DFT results

crystal, symmetry, theory, remark, result
Mo2VSi3C6, No. 156, hybrid DFT (HSE06), doubtful: it includes the strain energy of another functional's geometry, formation enthalpy 0.19 eV atom⁻¹
YHf2N3 (yttrium hafnium nitride), No. 164, AM05, -, D(E) averaged from about 0.4 eV below to about 0.4 eV above EF 0.248 states/eV per atom